Computed values

Formula; Space group; Method; Result
Cs2SeBr2F4; I4/mmm, No. 139; r²SCAN+rVV10; electron band mass 0.33 m_e
Cu3NbP4O16; Pm, No. 6; DFT (r2SCAN); magnetization M 0.08 μB/atom